crystal  symmetry  case  theory  remark  top zone-centre optical mode [cm-1]
In2Al4P5As  P3m1  -  r2SCAN meta-GGA  without LO-TO splitting  468
TiHf₂S₅Se  Cm  +4.5% uniaxial strain parallel to [100]  rVV10  without LO-TO splitting  324
Al₅AsSb₄  R3m  +2% uniaxial strain parallel to [11̄00]  HSE06 hybrid DFT  without LO-TO splitting  361
B20 RuGe  P2₁3  +2% strain along the [111] axis, no transverse cell relaxation  r2SCAN meta-GGA  without LO-TO splitting  295
Ag₄AuCu  C2/m  -  DFT-LDA  without LO-TO splitting  218
NaICl₂  C2/c  (001)-plane biaxial strain: +2%, cell clamped out of plane  r2SCAN meta-GGA  without LO-TO splitting  256
IrPTe  P2₁3  -  r2SCAN meta-GGA  without LO-TO splitting  385
MgIrGa  I4mm  -  HISS  doubtful: differences from other cells or methods may come from unequal k-meshes, smearings or other settings; without LO-TO splitting  341
AlAuS₂  R3̄m  -  DFT-LDA  without LO-TO splitting  483
Al7As4Sb3  R3m  -  SevenNet-0 (machine-learned potential)  without LO-TO splitting  322
CdCuAgSiTe₄  I4̄  (110) biaxial strain, ε = +1%  HSE06 hybrid DFT  without LO-TO splitting  357
GeSi4C4Sn  P3m1  -  DFT (PBEsol)  without LO-TO splitting  851